Calculated properties

Formula  Theory  Remark  Dissociation energy D_0 [eV]
the gas-phase dissociation TeMeCl⁺ → TeMe⁺ + Cl  ωB97M-V//ωB97X-D3(BJ)  not checked against measurements  2.65
the gas-phase dissociation ZrCl3(NCO)⁺ → ZrCl3 + NCO⁺  ωB97M-V//ωB97X-D3(BJ)  not checked against measurements  5.68